Simulation summary

Q: What does LDA give for the (11-20) surface of ordered Mg0.5Cd0.5Se (space group P3m1, #156) (6.4 Å thick layer) (remark: doubtful: it includes the strain energy of another functional's geometry)?
A: The surface energy is 0.53 J/m2.

Q: What does GGA-PBE give for InAlSbBi (space group R3m, #160)?
A: The volume is 34.9 Å³/atom.

Q: What does GGA-PBEsol give for Cd-site Ag (Ag_Cd) in CdB2HfO6 (space group R-3, #148) (site fraction 1/4)?
A: The lattice constant a is 4.900 Å, the lattice constant c is 15.52 Å, the mean distance from the doped site to its 6 nearest neighbours is 2.330 Å and the change in volume per atom is -0.230 %.

Task: estimate the GGA-PBEsol result for the (11-20) surface of KNbS2 (space group P6_3/mmc, #194) (8.5 Å thick layer).
Answer: work function 2.73 eV

Task: estimate the GGA-PBE result for the (010) surface of Ta3CN2 (space group Ama2, #40) (13.6 Å thick layer).
Answer: work function 4.62 eV

Task: estimate the LDA result for the (11-20) surface of Mg3SSe2 (space group P3m1) (6.2 Å film).
Answer: electron affinity 3.55 eV

Task: estimate the HSE result for a neutral S vacancy (V_S) (next to 3 Cd and 3 Pb) in Pb2CdS2Se (space group P3m1, #156) (periodic cell with 24 atoms).
Answer: computed widest gap near the Fermi level 0.797 eV and computed gap between filled and empty levels 0.546 eV

Q: What does HSE give for the (11-20) surface of layered hexagonal aluminum nitride (9.9 Å thick layer)?
A: The computed band gap is 3.08 eV.
In experiments on bulk AlN (adamantine, P63mc), the band gap is 6.2 eV (300 K).